Calculated properties

When LaZnGa3 [I4mm] is calculated with DFT-r2SCAN, the D(EF) is 0.25 per eV per atom.
When Cs5Mn2S6 [C2/c, No. 15] is calculated with r²SCAN+rVV10, the D(EF) is 0.64 per eV per atom.